* triclinic Sr7MgMn4Sb4O24 (P1): DFT (r2SCAN) ρ 5.78 g/cm^3, decomposition energy (negative if stable) 43 meV per atom, energy of cohesion 5.06 eV/atom
* triclinic mercury cadmium osmium selenide (Hg3Cd8OsSe12) (P1): r2SCAN+rVV10 ρ 6.52 g/cm^3, decomposition energy (negative if stable) 155 meV per atom, energy of cohesion 2.66 eV/atom
* La6Au2N (P21/c): DFT (r2SCAN) ρ 7.70 g/cm^3, decomposition energy (negative if stable) 20 meV per atom, energy of cohesion 4.68 eV/atom, N(EF) 0.85 per eV per atom
* cubic lead terbium telluride (PbTb4Te3) (Pm-3m): r2SCAN+rVV10 ρ 8.67 g/cm^3, decomposition energy (negative if stable) 5 meV per atom, N(EF) 0.34 per eV per atom
* rhombohedral Al28BC21 (R3), ISPIN = 1: DFT (r2SCAN) ρ 3.01 g/cm^3, energy of cohesion 5.48 eV/atom, N(EF) 0.093 per eV per atom
* monoclinic lithium lead iodide (LiPbI3) (P21/m): DFT (r2SCAN) ρ 4.86 g/cm^3, decomposition energy (negative if stable) 17 meV per atom, energy of cohesion 2.63 eV/atom
* tetragonal lanthanum cobalt boride (LaCo2B2) (I4/mmm): DFT (r2SCAN) ρ 7.01 g/cm^3, decomposition energy (negative if stable) -56 meV per atom, energy of cohesion 5.59 eV/atom, N(EF) 0.40 per eV per atom
* La5Pb4 (Pnma): r2SCAN+rVV10 ρ 8.24 g/cm^3, decomposition energy (negative if stable) 1 meV per atom, energy of cohesion 4.56 eV/atom, N(EF) 0.35 per eV per atom
* Cu2HgSiSeS3 (Cm): r2SCAN+rVV10 ρ 5.59 g/cm^3, decomposition energy (negative if stable) 30 meV per atom, energy of cohesion 3.68 eV/atom
* Y3Cu4Sn4 (Immm): r2SCAN+rVV10 ρ 7.40 g/cm^3, decomposition energy (negative if stable) -21 meV per atom, energy of cohesion 4.54 eV/atom, N(EF) 0.19 per eV per atom
* Mg5Ta3N8 (R-3m): DFT (r2SCAN) ρ 7.80 g/cm^3, decomposition energy (negative if stable) 36 meV per atom, energy of cohesion 5.71 eV/atom, N(EF) 0.15 per eV per atom
* tetragonal scandium aluminum oxide (Sc4Al2O) (I4/mmm): r2SCAN+rVV10 ρ 3.08 g/cm^3, decomposition energy (negative if stable) 124 meV per atom, energy of cohesion 5.04 eV/atom, N(EF) 0.17 per eV per atom